A mercury substitutional on aluminum in corundum (aluminum oxide) (net spin 1 μB at charge 0 and 0 μB at charge -1) was studied in HSE06 (remark: such values missed their lab check), where its emission width at 0 K (electron capture at charge 0) equals 0.58 eV. A cobalt substitutional on aluminum in wurtzite aluminum nitride (P6_3mc) (net spin 4 μB at charge 0 and 3 μB at charge -1) was studied in DD-r²SCAN (remark: such values missed their lab check), where its emission width at 0 K (electron capture at charge 0) equals 0.59 eV and its emission width at 0 K (hole capture at charge -1) equals 0.58 eV. Within r2SCAN, a nickel substitutional on lanthanum in A-type lanthana (net spin 2 μB at charge -1 and 1 μB at charge -2, in a metastable form at charge -1) (remark: it has rearranged away from the named sites; the host also self-traps holes; such values missed their lab check) is found to have an emission width at 0 K (hole capture at charge -2) of 0.45 eV. A selenium substitutional on oxygen in monoclinic zirconium dioxide (P2_1/c) (on the O site with 3 Zr neighbours at a mean 2.09 Å, net spin 0 μB at charge +2 and 1 μB at charge +1, in a metastable form at charge +2) was studied in DD-r²SCAN (remark: it has rearranged away from the named sites; one charge is never the lowest (negative U); such values missed their lab check), where its emission width at 0 K (electron capture at charge +2) equals 0.55 eV. An oxygen interstitial in beta-gallium(III) oxide (C2/m) (net spin 0 μB at charge 0 and 1 μB at charge -1, in a metastable form at charge 0) was studied in HISS (remark: a lower electronic state was found; one charge is never the lowest (negative U); one vibration describes it poorly; the host also self-traps holes; such values missed their lab check), where its emission width at 0 K (hole capture at charge -1) equals 0.49 eV. The bismuth-carbon pair (Bi(Si)–C(Si)) in diamond cubic silicon (net spin 1 μB at charge 0 and 0 μB at charge -1) was studied in DD-r²SCAN (remark: such values missed their lab check), where its emission width at 0 K (hole capture at charge -1) equals 0.15 eV.